r²SCAN gives a pair of substitutional Al and S atoms on the Cu sublattice of copper [Fm-3m, No. 225] (108-site supercell, 3.72 Å apart, on lattice sites 3.57 Å apart, sharing 4 host neighbours) a d_min(S-Cu) of 2.50 Å and a distance of the sulfur atom from its nominal lattice position of 0.11 Å.